We ran r2SCAN meta-GGA on Pb1 Rh3 Tl2 (space group No. 191) and found that its density ρ is 12.32 g/cc, its atomization energy per atom is 3.95 eV per atom and its total DOS at the Fermi energy is 0.43 per eV per atom.
We ran r2SCAN+rVV10 on F1 O1 V1 (space group No. 65) and found that its volume per atom is 10.8 Å³/atom.
We ran r2SCAN meta-GGA on Pd2 Sb2 Sr1 (space group No. 129) and found that its formation energy is -0.83 eV per atom.
We ran r2SCAN meta-GGA on Ce1 La1 Ni2 P2 (space group No. 164) and found that its volume per atom is 18.5 Å³/atom.
When H1 In1 Zr2 (space group No. 140) is calculated with r2SCAN meta-GGA, the volume per atom is 17.7 Å³/atom.
When Br2 Cu1 Li1 (space group No. 166) is calculated with HSE06+D3, the volume per atom is 24.0 Å³/atom.
We ran r2SCAN meta-GGA on B7 Si5 U3 (space group No. 6) (remark: the magnetic order is undecided) and found that its largest atom-resolved magnetic moment is 2.25 μ_B, its magnetisation μ_0M is 0.00 T, its magnitude of the spin polarization at the Fermi level is 0.0 % and its energy advantage of parallel spin alignment over the best alternative arrangement is -46 meV per magnetic atom.
We ran r2SCAN+rVV10 on TlGaSe2 (space group I4/mcm) and found that its density ρ is 6.94 g/cc, its energy above the lowest-energy combination of other phases is -81 meV/atom and its atomization energy per atom is 3.37 eV per atom. In the lab, it shows a density of 6.72 g/cm³ (TlSe type, high-pressure form II, directly measured density).